Computed values

WBSe3 [P-3m1]; r2SCAN; electronic dielectric permittivity εel (r2SCAN meta-GGA): 9.94
BaGeSi [P3m1, No. 156]; r2SCAN; electronic dielectric permittivity εel (r2SCAN meta-GGA): 11.10
ZnPbRb2S4 [I-42m, No. 121]; r2SCAN; electronic dielectric permittivity εel (r2SCAN meta-GGA): 4.90
Ag2CdSiTe2Se2 [C2]; r2SCAN; electronic dielectric permittivity εel (r2SCAN meta-GGA): 8.24